{"compound": "tetragonal Ga2IrRuLu", "space_group": "I-4m2, no. 119", "method": "PET-OMat-S (machine-learned potential)", "remark": "without LO-TO splitting", "highest zone-center phonon [cm-1]": 273}